| compound | symmetry | case | theory | remark | result |
|---|---|---|---|---|---|
| CdHg$_{2}$Se$_{2}$S | Cmc2$_{1}$, No. 36 | electrons | r²SCAN + SOC | The undoped crystal's own electrons and holes change the coefficient by 10 μV/K or more up to 10¹⁸ per cm³ at 600 K and up to 10¹⁹ at 900 K, and the second set's often at heavier doping and lower temperature too. Those values hang on the gap, and on giving electrons and holes the same relaxation time. r2SCAN usually makes a gap too narrow. HSE06 gives these bands a gap of 0.54 eV | Seebeck coefficient at 600 K (doping 1e+18 per cm³) -110 μV/K; Seebeck coefficient at 600 K (doping 1e+19 per cm³) -80 μV/K |
| InCu$_{2}$BS$_{4}$ | I$\bar{4}$, No. 82 | holes | HSE06 + SOC | - | Seebeck coefficient at 600 K (doping 1e+18 per cm³) 787 μV/K; Seebeck coefficient at 600 K (doping 1e+19 per cm³) 589 μV/K; Seebeck coefficient at 600 K (doping 1e+20 per cm³) 391 μV/K; Seebeck coefficient at 600 K (doping 1e+21 per cm³) 196 μV/K |
| C$_{6}$H$_{16}$N$_{2}$O$_{10}$Te$_{2}$V$_{2}$ | P$\bar{1}$, No. 2 | electrons | r²SCAN + SOC | - | Seebeck coefficient at 600 K (doping 1e+18 per cm³) -727 μV/K; Seebeck coefficient at 600 K (doping 1e+19 per cm³) -529 μV/K; Seebeck coefficient at 600 K (doping 1e+20 per cm³) -330 μV/K; Seebeck coefficient at 600 K (doping 1e+21 per cm³) -123 μV/K |
| antifluorite Li$_{2}$Te | Fm$\bar{3}$m, No. 225 | holes | HSE06 + SOC | - | Seebeck coefficient at 600 K (doping 1e+18 per cm³) 606 μV/K; Seebeck coefficient at 600 K (doping 1e+19 per cm³) 408 μV/K; Seebeck coefficient at 600 K (doping 1e+20 per cm³) 219 μV/K; Seebeck coefficient at 600 K (doping 1e+21 per cm³) 81 μV/K |